First-principles data

Compound  Symmetry  Case  Method  Remark  Specific surface energy [J/m2]
O6Si2Ti  C2/c  (110) slab  r2SCAN meta-GGA  -  0.7
Fe4Si2Zr  Pnnm  (021) slab  r2SCAN meta-GGA  -  2.3
Cu2GeTe3  Imm2  (112) surface  r2SCAN+rVV10  -  0.5
Hf2NZn  P63/mmc  (0001) slab  GGA-PBEsol  -  1.9
S3SeZn4  P-43m  (110) slab  r2SCAN meta-GGA  -  0.5
GaNO2Zn2  P63mc  (11-20) slab  r2SCAN+rVV10  -  1.7
As2Pd2Pr  I4/mmm  (116) slab  r2SCAN meta-GGA  -  0.8
UMn6Ge6  Immm  (101) surface  r2SCAN meta-GGA  -  1.3
AsCuSiTi  P4/nmm  (112) slab  r2SCAN meta-GGA  -  1.3
Cu2CdGeTe4  I-42m  (110) surface  r2SCAN+rVV10  may be polar  0.5
pyrochlore La2Hf2O7  Fd-3m  (331) surface  r2SCAN meta-GGA  -  1.3
AgCaTl  P-6m2  (11-22) slab  r2SCAN meta-GGA  -  0.7
BaMg5Zn2  Immm  (103) slab  r2SCAN meta-GGA  -  0.7
Be2CuGaS4  I-4  (102) slab  r2SCAN meta-GGA  -  0.6
Bi2Ca  Cmcm  (111) slab  r2SCAN+rVV10  perhaps lowered by a distortion  0.6
full-Heusler Co2FeGa  -  (331) slab  r2SCAN meta-GGA  -  2.5